Calculated properties

Crystal  Functional  Valence offset (film less substrate) [eV]  Conduction offset (film less substrate) [eV]
zircon-type HfSiO$_{4}$(100) on tetragonal Bi$_{2}$O$_{2}$Se(101)  r²SCAN+rVV10 with HSE06 band edges  -4.41  1.94
cubic BaF$_{2}$(110) on tetragonal MgSiAs$_{2}$(100), fit 2  r²SCAN+rVV10 with HSE06 band edges  -5.58  1.50
cubic KMgF$_{3}$(110) on orthorhombic perovskite BaTiO$_{3}$(010), fit 2  r²SCAN+rVV10 with HSE06 band edges  -3.15  3.14
cubic Si(110) on cubic SiC$_{2}$N$_{4}$(110)  r²SCAN+rVV10 with HSE06 band edges  2.30  -2.15
Fm-3m CsF(100) on Ibam Na3AgO2(110)  r²SCAN+rVV10 with HSE06 band edges  -4.77  0.277
InSe(0001) (P6$_{3}$/mmc) on chalcopyrite CaGeN$_{2}$(110)  r²SCAN+rVV10 with HSE06 band edges  -0.383  -3.27
Fm-3m SrF2(110) on Pm-3m CsPbCl3(100), fit 2  r²SCAN+rVV10 with HSE06 band edges  -4.73  2.79
Fm-3m CaF2(111) on F-43m AlAs(111)B, fit 3  r²SCAN+rVV10 with HSE06 band edges  -6.22  1.29